DFT results

Within r2SCAN+rVV10, tetragonal BaMoO4(101) on top of hexagonal CdS(10-10) is found to have a work of separation of 0.571 J/m², a shortest distance across of 2.26 Å and an interface dipole of -1.91 eV.
Cmcm BaZnOS(010) on Pm-3m KMgF3(100) was studied in r2SCAN+rVV10, where its work of separation equals 0.434 J/m², its shortest distance across equals 2.64 Å and its interface dipole equals 0.473 eV.